r²SCAN on HSE06 geometries gives Mg at a substitutional site in Si (charge -1, spin 1/2, about C3v symmetry, nucleus: Si with 4 Si at 2.35 to 2.36 Å, 5.77 Å from the atom with the most spin, mean of 3 alike) (remark: the isotropic part lacks core polarization) an isotropic ²⁹Si hyperfine coupling a of -9.98 MHz and an axial ²⁹Si hyperfine coupling b (A∥ = a + 2b) of -2.12 MHz.